Task: estimate the AM05 result for Hf2NbC2N (space group I4mm) (remark: doubtful: it includes the strain energy of another functional's geometry).
Answer: energy of formation -1.17 eV per atom